Computed values

| Compound | Case | Theory | Remark | ¹⁴N Fermi contact hyperfine constant [MHz] | ¹⁴N dipolar HFCC A_dip (A∥ = A_iso + 2A_dip) [MHz] | e²Qq/h (¹⁴N) [MHz] | Spin-up minus spin-down electron count in the atom's Voronoi cell [electrons] |
|---|---|---|---|---|---|---|---|
| aluminum nitride (AlN) | aluminum vacancy neighboring a beryllium substitutional on aluminum (V_Al–Be_Al), charge -1, spin 3/2, about Cs symmetry, nucleus: N with 3 Al at 1.87 Å, 3.44 Å from the atom with the most spin | PBEsol on HSE06 geometries | a state with opposed spins is lower; the ground state is unsure | 7.27 | 9.97 | 4.39 | 0.672 |